| Compound | Space group | Case | Functional | Ionization potential [eV] |
|---|---|---|---|---|
| barium hydride chloride (BaHCl) | P4/nmm | (100) slab, 6.5-Å-thick slab | GGA-PBEsol | 4.4 |